When lanthanum monofluoride (LaF) (P42/m) is calculated with DFT (r2SCAN), the E_form is -2.70 eV atom⁻¹.

We ran DFT (r2SCAN) on CCr6 (Pmmm) and found that its largest site-resolved magnetic moment is 2.54 μB, its volume magnetization μ_0M is 0.00 T, its absolute spin polarisation at the Fermi level is 0.00 % and its energy of the lowest non-ferromagnetic order relative to the ferromagnetic state is -179 meV per magnetic atom.

We ran DFT (r2SCAN) on ThMn2Ni3 (Cmmm) and found that its K_0 is 128 GPa.

When O4SiSn2 (P-4m2) is calculated with r2SCAN+rVV10, the magnetization M is 0.00 Bohr magnetons per atom.

When K3Se5Ta (P21) is calculated with rev-vdW-DF2, the E_form is -0.97 eV atom⁻¹.

We ran r2SCAN+U on Ni2CoMoO6 (P-1) and found that its mass density is 5.99 g/cc and its decomposition energy (negative if stable) is 57 meV atom⁻¹.

When the (101) surface of Cs10CrO5(N3)5F (P1) (no spin) is calculated with r2SCAN+rVV10 (remark: perhaps lowered by a distortion), the surface energy is 0.25 J/m^2.

We ran hybrid DFT (HSE06) on CsFMoO3 (I-42m) and found that its calculated minimum vertical gap between the valence and conduction bands is 2.88 eV.

When CoNi3Si2 (Pmn21) (double counting: fixed, bands: r2scan, kelvin: 600) is calculated with r2SCAN+DMFT at 600 K with a fixed double counting, paramagnetic, the gap in the paramagnetic DMFT spectral function is 0.0 eV, the m*/m_DFT from DMFT is 1.29, the DMFT-calculated electronic heat capacity coefficient per f.u. is 6.3 mJ/(mol K²), the largest long-lived local moment along one axis in paramagnetic DMFT is 0.11 μB and the highest DMFT-calculated instantaneous local moment along the quantization axis is 1.32 μB.

We ran r2SCAN+rVV10 on Be2MgTe5Zn2 (Pc) and found that its E_form is -0.57 eV atom⁻¹.

When Ga3H4K4MnO12 (P1) is calculated with DFT (r2SCAN), the magnetization M is 0.00 Bohr magnetons per atom.

When AgAuCF6 (P-1) is calculated with r2SCAN+rVV10, the volume is 13.5 A^3/atom.

We ran DFT (r2SCAN) on Be2Cd3O5 (Cmcm) and found that its mass density is 5.98 g/cc, its decomposition energy (negative if stable) is 237 meV atom⁻¹ and its E_coh is 4.21 eV atom⁻¹.

We ran DFT (r2SCAN) on Ni2VW (Pm) and found that its E_form is -0.12 eV atom⁻¹.

When Al2FeNiS5 (Cm) is calculated with r2SCAN+rVV10, the calculated minimum vertical gap between the valence and conduction bands is 0.19 eV.

When CoInRh2(110) surface (Fm-3m) is calculated with DFT (r2SCAN), the E_vac − E_F is 4.55 eV.

When GeTeSe4 (P21/m) is calculated with r2SCAN+rVV10, the E_form is -0.13 eV atom⁻¹.

When AsCuFeI (P21/c) is calculated with r2SCAN+rVV10, the largest site-resolved magnetic moment is 2.65 μB, the volume magnetization μ_0M is 0.00 T, the absolute spin polarisation at the Fermi level is 0.00 % and the energy of the lowest non-ferromagnetic order relative to the ferromagnetic state is -121 meV per magnetic atom.

We ran DFT (r2SCAN) on Mn2NF (P-3m1) and found that its E_form is -1.20 eV atom⁻¹.

When Cd5KTi (P3m1) is calculated with DFT (r2SCAN), the magnetization M is 0.00 Bohr magnetons per atom.

We ran DFT (r2SCAN) on Ba2PF (Pnma) and found that its mass density is 4.49 g/cc, its decomposition energy (negative if stable) is 9 meV atom⁻¹ and its E_coh is 4.42 eV atom⁻¹.

We ran DFT (r2SCAN) on HfTi7 (Im-3m) and found that its largest site-resolved magnetic moment is 1.06 μB, its volume magnetization μ_0M is 0.00 T, its absolute spin polarisation at the Fermi level is 0.00 % and its energy of the lowest non-ferromagnetic order relative to the ferromagnetic state is -28 meV per magnetic atom.

We ran DFT (r2SCAN) on ordered In0.25Al0.75N (I-42m) and found that its volume is 11.5 A^3/atom.

When CdI4Sr (Cmcm) is calculated with r2SCAN+rVV10, the E_form is -1.27 eV atom⁻¹.

We ran r2SCAN+rVV10 on HfNb2O7 (P21/c) and found that its calculated energy band gap is 3.29 eV.

We ran the learned potential PET-OMATPES, at its own relaxed structure and not DFT's on EuN3Ni3 (Pmma) and found that its mean atomic volume of the MLFF-optimized structure is 16.42 A^3/atom, its MLIP formation energy (MLIP-relaxed structures) is -0.257 eV atom⁻¹ and its formation energy with respect to competing phases, with relaxations and energies from the same ML interatomic potential is 105 meV atom⁻¹.

When Ca2CuMo (P4/nmm) is calculated with DFT (r2SCAN) (remark: the magnetic order is undecided), the largest site-resolved magnetic moment is 0.12 μB, the volume magnetization μ_0M is 0.05 T and the absolute spin polarisation at the Fermi level is 16 %.

When Ag4Hg3Se9Sn2 (P1) is calculated with r2SCAN+rVV10, the K_0 is 35 GPa.

We ran r2SCAN+DMFT at 600 K on HfO3V (R3c) (double counting: following, bands: r2scan, kelvin: 600) and found that its share of the density of states projected onto magnetic ions at the poorer gap edge in dynamical mean-field theory (0 if there is no gap or a wide band sets it) is 38 %.

We ran r2SCAN+U on HfO5Ti2 (Cc) and found that its E_form is -3.40 eV atom⁻¹.

When I6Na2Te (P-31m) is calculated with hybrid DFT (HSE06), the calculated energy band gap is 2.19 eV.

When C2Nb7 (P-1) is calculated with DFT (r2SCAN), the E_form is -0.36 eV atom⁻¹.